Formula; Space group; Theory; Result
Li6ZrSn; Amm2; hybrid DFT (HSE06); calculated energy gap 0.00 eV
LiFePb2O6; R3; r²SCAN+rVV10; cell volume per atom 11.2 Å^3/atom
Al6NP4As; P3m1; hybrid DFT (HSE06); cell volume per atom 19.1 Å^3/atom
Ag5CaSi; P4/mmm; PBEsol+SOC; density of states within about 0.2 eV of the Fermi energy 0.338 states/eV per atom